Calculated properties

1. wurtzite ZnO (P63mc), Ag on Zn's site next to a vacancy of Zn, charge 0, spin 1/2, about Cs symmetry, nucleus: Zn with 4 O at 1.97 to 1.98 Å, 2.99 Å from the atom with the most spin: DFT-HSE06 (remark: the isotropic part lacks core polarization) principal ⁶⁷Zn hyperfine value (smallest in size) -3.73 MHz, principal ⁶⁷Zn hyperfine value (middle in size) -3.98 MHz, principal ⁶⁷Zn hyperfine value (largest in size) -3.99 MHz